First-principles data

- Hf2Rh3 [C2/m]: DFT-r2SCAN interband ε2 (0.5 eV) 58, interband ε2 (0.75 eV) 43, interband ε2 (1 eV) 40, interband ε2 (1.25 eV) 35, interband ε2 (1.5 eV) 27, interband ε2 (2 eV) 22
- intermetallic Sc3Fe2Sn4 [C2/m, monoclinic]: DFT-r2SCAN resistivity times mean free path along worst axis 64.2 ×10⁻¹⁶ Ω m²
- intermetallic BaAu4In [C2/m, monoclinic]: DFT-r2SCAN elastic constant (C44) 18.7 GPa, elastic constant (C55) 16.8 GPa, elastic constant (C66) 6.0 GPa, elastic constant (C15) 5.5 GPa, elastic constant (C25) 1.7 GPa, elastic constant (C35) 0.1 GPa
- Y5Ga2Ge2 [Cmce]: DFT-r2SCAN calculated band gap 0.0 eV